First-principles data

- F atom adsorbed on the Ir(111) surface: r²SCAN+rVV10//rev-vdW-DF2 (remark: the same calculation in rev-vdW-DF2 missed its lab check) adsorption energy (negative if bound) -3.52 eV, formation energy (against HF(g) and H2(g)) 0.16 eV
- H2O adsorbed on the clean m-HfO2(-111) surface, coverage 0.76 per nm², intact: rev-vdW-DF2//r²SCAN+rVV10 (remark: at best metastable, as a reacted form is lower in r2SCAN+rVV10) adsorption energy (negative if bound) -1.27 eV
- N,N'-diisopropyl-N'',N''-dimethylguanidine adsorbed on α-cristobalite SiO2(101) with 4.9 single silanols per nm², coverage 0.61 per nm², intact: ωB97M-V//r²SCAN+rVV10 (remark: the same calculation in r2SCAN+rVV10 missed its lab check; at best metastable, as a reacted form is lower in r2SCAN+rVV10) adsorption energy (negative if bound) -1.20 eV
- BH3 on bare CoSi2(111) terminated by a Si-Co-Si trilayer, coverage 0.91 per nm², intact: RPBE (remark: not checked against measurements; counts from the monomer, though the vapour can be largely dimers) adsorption energy (negative if bound) -1.10 eV
- atomic Cl adsorbed on θ-TaN(0001), with a full layer of NH in the places of the next N, coverage 1.12 per nm²: vdW-DF2 (remark: not checked against measurements; an idealized termination) adsorption energy (negative if bound) -2.20 eV, adsorption energy (against half a free Cl2 molecule) -1.06 eV
- Ru(C6H6)(chd) adsorbed on Ru(0001) precovered with 7.5 NH per nm², 1.59 nm² cell, chd: 1,3-cyclohexadiene: r²SCAN+rVV10//rev-vdW-DF2 (remark: the same calculation in rev-vdW-DF2 missed its lab check on clean surfaces) adsorption energy (negative if bound) -1.10 eV
- O2 adsorbed on β-Si3N4(0001) carrying 6.0 F atoms and 6.0 NH groups per square nanometre, coverage 0.67 per nm², intact: HSE06-D3//r²SCAN+rVV10 (remark: not checked against measurements) adsorption energy (negative if bound) -0.12 eV
- adsorbed SiI4 on unpassivated Si(100) with a p(2×2) buckled-dimer reconstruction, coverage 0.85 per nm², intact: HSE06-D3//r²SCAN+rVV10 (remark: the same calculation in r2SCAN+rVV10 missed its lab check; at best metastable, as a reacted form is lower in r2SCAN+rVV10) adsorption energy (negative if bound) -1.25 eV